Simulation summary

crystal	symmetry	case	theory	remark	result
gas-phase dissociative ionization e⁻ + Ru(NMe2)2 → Ru(NMe2)⁺ + NMe2 + 2 e⁻	-	-	CCSD(T)//ωB97X-D3(BJ)	not checked against measurements; a ground state's spin is unsure	thermodynamic threshold (T = 0 K) 9.86 eV
wurtzite AlN	P63mc	Ge on Al's site next to O on N's site, charge -1, spin 1/2, about C1 symmetry, nucleus: N with 4 Al at 1.88 to 1.90 Å, 3.47 Å from the atom with the most spin	HSE06	this charge is never the stable one	¹⁴N Fermi contact hyperfine constant 17.7 MHz; ¹⁴N anisotropic hyperfine constant b (A∥ = a + 2b) 1.46 MHz; e²Qq/h (¹⁴N) 0.16 MHz; asymmetry parameter η 0.20; net spin within the atom's Voronoi cell 0.038 electrons; PAW-sphere s spin population of the atom 0.006 electrons
one-layer AlInSeTe$_{2}$ sheet isostructural with α-In$_{2}$Se$_{3}$, atomic layers Te-Al-Se-In-Te counted from the bottom	-	the polar form is the one with its fourfold metal below, in the reversed form with its fourfold metal above, on the polar form's lattice	HSE06 on r2SCAN+rVV10 geometries	not checked against measurements	valence band maximum at 0.14 of the way from Γ to M relative to the upper vacuum level -5.138 eV; CBM energy at the M point referenced to the top-surface vacuum level -3.214 eV
InN	P6$_{3}$mc	wurtzite structure, in shear on (10-10) along [-12-10], other stresses relaxed	RPBE	the same calculation in r2SCAN missed its lab check	theoretical strength in shear τ$_{th}$ (first local maximum of the Cauchy stress) 8.95 GPa